First-principles data

Calculations on Ag2AlGaS4 (P2221, orthorhombic) (2 + 2 superlattice) with r2SCAN meta-GGA yield a hole mass (harmonic mean over directions) of 0.740 m_e. Calculations on cubic perovskite yttrium orthoaluminate with rSCAN yield a hole mass (harmonic mean over directions) of 0.755 m_e and a median energy of the optical transitions of 9.122 eV.